DFT results

In experiments on unstrained Ga2O3 (β, C2/m), the smallest direct gap is 4.9 eV (ARPES).
Task: estimate the optB88-vdW result for Ga2O3 (R3m, no. 160) ((0001) in-plane biaxial strain of -0.5%).
Answer: calculated smallest valence-to-conduction band gap at the same k-point 1.628 eV

Q: What does PBEsol give for CSi3 (R-3m, no. 166)?
A: The calculated electronic band gap is 0.00 eV.